Calculated properties

formula	space group	theory	remark	result
GeTe₄Zr	Cmc2₁, no. 36	HSE06 hybrid DFT	-	calculated least direct gap 0.91 eV
Ti4ReOs2Pt	I4/mmm	GGA-PBE	-	magnetic moment 0.0 μB per atom
N₂PtSr₂	I4/mmm, no. 139	r2SCAN meta-GGA	-	density 6.94 g/cm³; energy above competing phases 5 meV/atom; cohesive energy 4.53 eV/atom
BaCu₂Se₄Th	P3̄m1, no. 164	r²SCAN+rVV10	-	formation energy -1.3 eV per atom
Ba₂Bi₆Sc	Fm3̄m, no. 225	r²SCAN+rVV10	-	magnetic moment 0.1 μB per atom
BBeHO₃	P2₁, no. 4	r2SCAN meta-GGA	-	magnetic moment 0.0 μB per atom
CrKO₄P	Pmn2₁, no. 31	r²SCAN+U	the magnetic order is undecided	largest atomic moment 3.13 μB; magnetisation 0.44 T; lead of parallel spins over the best other order 0.0 meV per magnetic atom
Pd2PbBi	P-6m2	r2SCAN meta-GGA	-	magnetic moment 0.0 μB per atom